PET-MAD run on Zr6SiSb2 (P-62m), temperature: 1800 finished: maximum minus minimum axial CTE (300–1800 K, uMLIP MD) = 4.7 ppm/°C